Simulation summary

ordered AlSb₀.₁₂₅As₀.₈₇₅ [F4̄3m], Pd on the Al site (Pd_Al), site 16e of an ordered alloy, neighbours 3×As and 1×Sb, ⟨d⟩ = 2.49 Å; DD-RSH-CAM; distance from the Pd atom to its nearest neighbour, As (charge -2): 2.45 Å; displacement of the Pd atom from the lattice site (charge -2): 0.28 Å